Simulation summary

| compound | symmetry | case | method | calculated band gap [eV] | experimental value |
|---|---|---|---|---|---|
| IrPtSi$_2$ | P2$_1$/c, monoclinic | (2,2) superlattice | hybrid DFT (HSE06) | 0.00 | - |
| Fe$_3$AlSiGe | Pmma, orthorhombic | (2,2) superlattice | hybrid DFT (HSE06) | 0.00 | - |
| CaBiSbO$_4$ | C2/m, monoclinic | (2,2) superlattice | DFT (r2SCAN) | 2.24 | - |
| Be$_8$CoIrAl$_2$ | P-4m2, tetragonal | (2,2) superlattice | DFT (r2SCAN) | 0.49 | - |
| ordered Hf$_{0.5}$Ti$_{0.5}$S$_2$ | P-3m1, trigonal | (1,1) superlattice | M06-SX | 1.38 | - |
| MgZnC | R-3m, rhombohedral | (2,2) superlattice | mTASK | 0.40 | - |
| Ta2WMn | P4/mmm | - | DFT (PBEsol) | 0.00 | - |
| chalcopyrite zinc tin phosphide | I-42d, tetragonal | - | GLLB-SC | 1.65 | band gap = 1.66 eV (298 K, direct) |
| ordered LiLuPdSi$_{0.5}$Ge$_{0.5}$ | R3m, rhombohedral | (2,2) superlattice | DD-PBE0 | 0.55 | - |
| NiIrGe$_2$ | Pmc2$_1$, orthorhombic | (1,1) superlattice | LAK | 0.00 | - |
| CrMoP$_2$ | P-3m1, trigonal | (3,3) superlattice | vdW-DF2 | 0.00 | - |
| PdNiIn2Bi | P3m1 | - | hybrid DFT (HSE06) | 0.00 | - |
| Ga2Bi2SeS | P2/m | 2 + 2 superlattice | HSEsol | 0.71 | - |
| Ti$_4$Zn$_2$ON | Amm2, orthorhombic | (1,1) superlattice | DFT (r2SCAN) | 0.00 | - |
| Sr2Mg4CuAu | C2/m | 2 + 2 superlattice | BEEF-vdW | 0.00 | - |
| ScAlO$_3$ (scandium aluminate) | Pm-3m, cubic | - | GW (G₀W₀@PBE) | 3.03 | - |